compound, method, remark, BDE(0 K) [eV]
gas-phase dissociation GaH2Me → GaH2 + CH3, CCSD(T)//ωB97X-D3(BJ), not checked against measurements, 3.24
gas-phase dissociation SbH2(SMe) → SbH(SMe) + H, ωB97M-V//ωB97X-D3(BJ), not checked against measurements, 2.65